DFT results

magnesium zinc oxide (Mg₃Zn₅O₈) (space group Cm) / HSE06 / calculated largest gap near E_F 3.334 eV / calculated HOMO-LUMO gap 3.334 eV
Ge3Si3N8 (space group Pm), Al substituting for Si (site 2 of 3), 1 in 6 / SevenNet-l3i5 (machine-learned potential) / substitutional energy 1.03 eV